With DFT (r2SCAN), we obtain for K<sub>2</sub>HfCl<sub>2</sub>I<sub>4</sub> [C2/m, monoclinic] (uniaxial strain ε = +2.4% along [001]) a total energy per atom referenced to zero strain of 1.260 meV per atom and a uniaxial stress (tension positive) of 0.425 GPa. With PET-OMat-S (machine-learned potential), we obtain for Rb2LiBi [Cmcm] (-1% biaxial strain in the (001) plane) a V/N of 42.2 Å3/atom. With MS-PBEl, we obtain for Sr<sub>2</sub>Au [Pnnm, orthorhombic] a DOS near E<sub>F</sub> (about ±0.2 eV) of 0.604 states/eV per atom. With r2SCAN+SOC, we obtain for Au<sub>2</sub>In<sub>2</sub>B [Immm, orthorhombic] (fixed Ir<sub>2</sub>In<sub>2</sub>B cell) a calculated band gap E<sub>g</sub> of 0.00 eV.